Computed values

Within r2SCAN meta-GGA, Hf2Ir2Co2InGa (space group P-4m2) (-2% biaxial strain in the (001) plane) (remark: doubtful) is found to have a strain energy of 14.07 meV/atom. Within GGA-PBEsol, ordered Sr$_{2}$Zn$_{0.5}$Cd$_{0.5}$Si$_{2}$OS$_{6}$ (space group P$\bar{4}$) (ε_[100] = +3%, uniaxial) is found to have a strain energy of 3.809 meV/atom and a uniaxial stress (+ tensile, − compressive) of 1.839 GPa.